First-principles data

Crystal, Symmetry, Method, Result
Sc3VPt12, "P4/mmm, #123", r2SCAN meta-GGA, average Sc Bader charge 1.72 e; average V Bader charge 1.43 e; average Pt Bader charge -0.55 e
Ru3Sn7, Im-3m, r2SCAN meta-GGA, lightness (L*) 73; redness (a*) -4; CIE b* -7; metric chroma C*ab 8